First-principles data

## hydroxylated β-Ga2O3(010) (5.8 terminal OH/nm², 5.8 bridging OH/nm²), surface Ga atom (bonded to 5 O, and to O of the adsorbate; 1.7 Å below the adsorbate-free surface's top heavy atom) beside the adsorbed product of the step O-Sn(NMe2)3* + H2O → O-Sn(NMe2)2(OH)* + HNMe2 (earlier: Sn(NMe2)4 binds at O-H and loses NMe2 as HNMe2), at a coverage of 0.73/nm²
r²SCAN ΔSCF on r²SCAN+rVV10 geometries results
remark: its lab check passed, but had no case like this; its calibration, in a metal, may not carry over; the product may have lower forms
Ga 2p3/2 core ionization energy (relative to the vacuum level of the surface with no adsorbate, calibrated using one experimental peak): 1122.39 eV

## pristine GaN(10-10), surface Ga atom (bonded to 3 N, and to O of the adsorbate; level with the adsorbate-free surface's top heavy atom; Ga-N 1.91 to 1.98 Å, Ga-adsorbate O 1.87 Å) beside reacted hexafluoroacetylacetone (enol) (split into C5HF6O2 (on Ga and N) and H (on N)), at a coverage of 1.01/nm²
r²SCAN ΔSCF on r²SCAN+rVV10 geometries results
remark: its lab check passed, but had no case like this; its calibration, in a metal, may not carry over; other products may be lower
Ga 2p3/2 core ionization energy (relative to the vacuum level of the surface with no adsorbate, calibrated using one experimental peak): 1122.32 eV